DFT results

Q: What does DFT-r2SCAN give for a neutral titanium-site vacancy (v_Ti) (site 2 of 3) in HfTi3VN5 [Cm, No. 8] (relative to the pure elements, supercell of 30 atoms) (remark: doubtful: the cells may be in different spin or electronic states, so their differences needn't come from the stated change)?
A: The formation energy is 2.00 eV.

Q: What does PET-OMat-S (machine-learned potential) give for a neutral germanium-site vacancy (V_Ge) in Sn2GeTe4 [P-1, No. 2] (relative to the pure elements, supercell of 35 atoms)?
A: The formation energy is 0.39 eV.